## amorphous SiO2 with 4.1 OH per nm², reaction [C2H3O2]* + AlMe3 → Me* + [C2H3O2]AlMe2 (AlMe3 = trimethylaluminium) at a full inhibitor layer of acetic acid (bound by AcOH + OH* → C2H3O2* + H2O; 3.4 per nm²), less one molecule per cell,, 1.45 nm² cell
optB88-vdW//r2SCAN+rVV10 results
remark: not checked against measurements; from a constrained structure, not a true saddle; one patch of a glass that a learned potential made; the slab has a lower form
ΔE‡ relative to the separated reactants: -0.06 eV
activation energy from the adsorbed state: 1.08 eV